{"formula": "Ti4MgC2P", "sg": "P-6m2", "xc": "HISS", "D(E) averaged from about 0.2 eV below to about 0.2 eV above EF [states/eV per atom]": 0.427}
{"formula": "titanium hafnium carbide (Ti4HfC4)", "sg": "I4/m", "xc": "optB88-vdW", "D(E) averaged from about 0.2 eV below to about 0.2 eV above EF [states/eV per atom]": 0.292}
{"formula": "calcium lanthanum aluminum nitride (Ca2LaAlN)", "sg": "P4/mmm", "case": "lattice parameters set to Ca2LaInN values", "xc": "rev-vdW-DF2", "D(E) averaged from about 0.2 eV below to about 0.2 eV above EF [states/eV per atom]": 1.033}
{"formula": "Ag-In-Au compound AgInAu", "sg": "Ima2", "xc": "HSE06", "D(E) averaged from about 0.2 eV below to about 0.2 eV above EF [states/eV per atom]": 0.252}